| formula | space group | case | theory | remark | formation energy [eV] |
|---|---|---|---|---|---|
| ZnSn₃Mg₂O₆ | Pm, monoclinic | Va(Mg)⁰ (site 2 of 2), 24-atom cell, from the pure elements | r²SCAN+rVV10 | doubtful: it includes the strain energy of another functional's geometry | 5.83 |
| Sr2Au | Pnnm | neutral Sr interstitial, 24-atom cell, Au-rich | PBEsol | - | 1.40 |